Compound & Symmetry & System & Theory & Remark & Result \\
\hline
cubic Y2O3 & - & substitutional Pt impurity at the Y site (Pt_Y), 24d Wyckoff site, 6 O neighbors at an average of 2.28 Å, most favourable growth conditions, Δμ_Pt = 0 eV and Δμ_Y = -7.67 eV relative to the elemental phases & r2SCAN with HSE06 band edges & not checked against measurements & E_form at the VBM (q = -3) 12.64 eV; defect formation enthalpy with the Fermi energy at midgap 2.13 eV \\
added hydrogen atom in amorphous Pd80Si20 & - & one structural model, bottleneck (highest saddle) of the easiest percolating pathway, distances to Pd: 1.70, 1.71, 1.81 Å, zero-point energy neglected & PBEsol on rescaled r2SCAN geometries & the same calculation in r2SCAN missed its lab check on diffusion barriers; for H in metallic glasses such barriers are mostly above the measured ones; a learned potential made the glass & E_a for permeation from H2(g) per atom 0.10 eV; diffusivity activation energy (E_a) 0.43 eV \\
alpha-Al2O3 & R-3c & interstitial Fe, charge -1, spin 1/2, about C1 symmetry, nucleus: O with 3 Al at 1.82 to 1.89 Å and 1 Fe at 1.86 Å, 1.86 Å from the atom with the most spin & r2SCAN on HSE06 geometries & this charge is never the stable one & electric quadrupole interaction constant eQV_zz/h of O-17 2.54 MHz; net unpaired spin inside the atomic Voronoi polyhedron -0.007 electrons \\
alpha-SnO & - & substitutional Cl impurity at the O site (Cl_O) & HSE06 hybrid DFT & a further charge may be stable; this method missed its lab check & most positive stable charge state 1 e; lowest charge state that is stable 0.00 e \\
gaseous ScI2 & - & name: scandium diiodide & ωB97M-V//ωB97X-D3(BJ) & not checked against measurements; spin-contaminated; not a one-electron transition, so may not be a spectrum's first strong band; probably a little low, as the bonds to iodine come out too short & VEA 1.68 eV; negative-ion vertical detachment energy 1.69 eV \\
AlN in the flat-layer P6_3/mmc-type hexagonal structure (planarity imposed), 8.33% of cation sites occupied by Cr & - & no applied stress, one SQS realization with cell contents Al44Cr4N48 & DFT (PBEsol) & the same calculation in HSE06 missed its lab check & theoretical E_g (counting any defect levels) 0.05 eV \\
Ti at the Mo(110)/TiN(001) coincidence interface & - & solute replacing the most compressed Mo atom, one per 0.84 nm², 12:10 surface-cell coincidence, 26.2° rotation, strain on TiN -1.9% and -4.1% & r2SCAN meta-GGA & not checked against measurements; an idealized interface, with no sites tried inside the TiN & segregation energy ΔE_seg from a bulk Mo substitutional site (negative if bound) 0.39 eV \\
N on O's site in amorphous In-Ga-Zn oxide (In:Ga:Zn = 4:2:3) & - & at an O site originally bonded to Ga at 1.80 Å, Zn at 1.89 Å, In at 2.14 Å & r2SCAN meta-GGA & a learned potential made the glass; not checked against measurements, and a related check on crystals missed; a single hole may be bound too weakly; one site in one model & effective correlation energy U -0.26 eV \\
α-GeTe & - & interstitial As (As_i) & DD-RSH-CAM & a lower state may be missing; this method missed its lab check & most positive stable charge state 0.00 e; lowest charge state that is stable -1 e \\
scission of surface-bound CHNH into surface-bound CH and NH on Pt(111) & - & - & harmonic transition-state theory on r2SCAN+rVV10//rev-vdW-DF2 & the same calculation in rev-vdW-DF2 missed its lab check on barriers & log10 k_fwd (s⁻¹) at 200 °C -3.9; log10 k_fwd (s⁻¹) at 300 °C -1.0; log10 k_fwd (s⁻¹) at 400 °C 1.1; lg(k_rev/s⁻¹) at 300 °C, site-normalised, unit coverages -5.7 \\
otherwise H-covered Si(001)-2×1 with rebonded SB steps & - & reaction SiHCl(g) → SiHCl* (addition to dangling bonds; the Si atom bridges the two sites) at two neighbouring rebonded atoms at a step's foot (bare Si and bare Si), 4.73 nm² cell & r2SCAN+rVV10 & its electronic state is in doubt; one of the step's bonds has already formed & ΔE_ZPE of adsorption, prior to reaction 0.07 eV \\
a-InGaZnO4 (cooling rate 3 K/ps) & - & Zn atom (neighbours O at 1.92, 1.93 and 2.12 Å; H at 1.63 Å; nearest metal Ga at 3.03 Å; 1.63 Å from the defect) at interstitial H (charge -1; as H on metal; nearest metals Zn at 1.6 Å, In at 1.8 Å, In at 3.4 Å, In at 3.4 Å and Zn at 3.4 Å) & r2SCAN meta-GGA & not checked against measurements; a learned potential made the glass; usually not the lowest form at this charge; includes a lasting rearrangement of the glass; without the cell's charged background, about 0.2 eV higher per unit of positive charge; with the core hole its sign may differ & ΔE_B(Zn 1s, initial state) with respect to the pristine-film Zn average 0.23 eV; Zn 1s binding energy shift without final-state effects, relative to the same atom in the absence of the defect 0.18 eV \\
cubic perovskite SrTiO3 & - & interstitial Cl (Cl_i) & DD-RSH-CAM & a lower state may be missing; the guest may have taken a host atom's site; this method missed its lab check & E(+/−) - E_VBM 2.59 eV; E_CBM - E(+/−) 1.68 eV \\
clean Si(001)-(2×1) with a single substitutional P in the top layer, at the nearest equivalent site not directly bonded to the reaction site & - & reaction BH3(g) → BH2* + H* (dissociative adsorption) at the two atoms of one dimer (bare Si and bare Si), in-plane supercell area 2.36 nm² & HSE06-D3(BJ)//r2SCAN+rVV10 & r2SCAN+rVV10 missed its lab check on barriers & activation energy from the adsorbed state 0.07 eV; apparent barrier referenced to separated reactants -2.12 eV; reverse barrier 0.03 eV \\
intralayer interstitial N in free-standing monolayer MoTe2 (2H phase) & - & - & HSE06 hybrid DFT & the same atoms are lower as another defect; such sites, shapes and spins missed their lab check & minimum N–Mo distance for defect charge -1 2.05 Å; net atomic charge of N from Bader analysis, charge state -1 -1.15 e; minimum N–Mo distance for defect charge -2 1.93 Å; net atomic charge of N from Bader analysis, charge state -2 -1.17 e \\
Si–O bond-breaking step in the wet etching of SiO2 (modeled by the Si(OSiH3)2F-OSiH3 cluster) by aqueous HO2⁻ with retention of the etchant's O–O bond & - & plus 3 explicit H2O, etchant conc. 1 M, proceeding associatively & ωB97M-V/SMD//B3LYP-D4 & this method missed its lab check & electronic energy ΔE of the prereaction complex referenced to the free reactants -46.8 kJ/mol; ΔE_elec of TS1 (Si-O formation) vs. separated reactants -48.2 kJ/mol; electronic energy of the intermediate adduct with respect to the isolated reactants -94.4 kJ/mol; electronic energy ΔE_el of the second TS (H transfer with rupture of the Si–O bond) referenced to the infinitely separated reactants -26.6 kJ/mol; ΔE_el(separated reactants → product complex) -89.8 kJ/mol \\
CuAu-ordered Ga0.5Al0.5As & P-4m2, no. 115 & substitutional Zn impurity at the Ga site (Zn_Ga), ordered alloy, elemental reference states for all atomic chemical potentials & r2SCAN with HSE06 band edges & not checked against measurements & defect formation enthalpy with the Fermi energy at midgap 0.34 eV; ground-state defect charge for E_F − E_V = E_g/2 -1 e \\
single Na atom on freestanding pristine monolayer MoSe2 in the 1H phase & - & at its adsorption site & r2SCAN+rVV10 & this method missed its lab check & distance of the atom from the monolayer mid-plane 3.74 Å \\
gas-phase reaction RhF3 + NH3 → RhF2(NH2) + HF & - & - & r2SCAN-D4//ωB97M-V & not checked against measurements; the saddle lies below the separated products; the reactants first form a complex; the barrier from the reactants' complex may be much higher & one-step activation enthalpy at 298 K relative to the separated reactants -60.0 kJ/mol \\
W & Im-3m & (3 3 -2) surface, unreconstructed, vicinal to (110) & DFT (PBEsol) & not checked against measurements & γ_surf 3.94 J m-2 \\
one Ga atom on free-standing monolayer 1T-SnS2 with two S vacancies, one in each face and as close as they can be & - & - & RPBE on r2SCAN+rVV10 geometries & the same calculation in r2SCAN+rVV10 missed its lab check; may not be converged & energy at the top of the pass-through barrier, relative to the atom far from the sheet -0.63 eV; energy difference between the penetration transition state and an adatom on the pristine sheet, positive if the transition state is higher 1.22 eV \\
SiCl2 adsorbed on the Ni/Si-terminated NiSi(111) surface & - & - & rev-vdW-DF2 & this method missed its lab check on binding energies & harmonic Gibbs free energy of adsorption at 10 Pa and 200 °C -1.08 eV; harmonic Gibbs free energy of adsorption at 10 Pa and 300 °C -0.82 eV; harmonic Gibbs free energy of adsorption at 10 Pa and 400 °C -0.56 eV \\
HCO* ⟶ CH* + O* dissociation on the mixed Ru/Si-terminated (110) facet of RuSi (CsCl type) & - & - & harmonic transition-state theory on RPBE//rev-vdW-DF2 & - & log10 k_fwd (s⁻¹) at 200 °C -0.6; log10 k_fwd (s⁻¹) at 300 °C 1.6; log10 k_fwd (s⁻¹) at 400 °C 3.2; lg(k_rev/s⁻¹) at 300 °C, site-normalised, unit coverages 1.8 \\
clean copper (111) surface & - & reaction RuO4 → RuO3* + O* at a full inhibitor layer of 2,2,6,6-tetramethyl-3,5-heptanedione (enol) (bound by Hthd → C11H19O2* + ½ H2; 1.3 per nm²), less one molecule per cell,, 1.48 nm² supercell, gas pressure 10 Pa & transition-state theory on optB88-vdW//r2SCAN+rVV10 & not checked against measurements; the inhibitors move aside, over an unknown barrier; the product can fall back, so it assumes a further step that takes 1 s; with estimated vibrations & log10(r_net / s⁻¹) per site at 150 °C, competing reactions neglected -7.3; log10(r_net / s⁻¹) per site at 250 °C, competing reactions neglected -5.8; log10(r_net / s⁻¹) per site at 350 °C, competing reactions neglected -4.7 \\